Computed values

## Cl-covered Si(001)-2×1, neutral P atom on Si's site, 2.36 nm² cell
r²SCAN+rVV10 results
average P–host bond length for P in the sixth atomic layer: 2.34 angstrom
mean length of the P atom's bonds to the host (in the ninth atomic layer): 2.34 Å
mean length of the P atom's bonds to the host (in the top atomic layer, without that site's Cl): 2.31 Å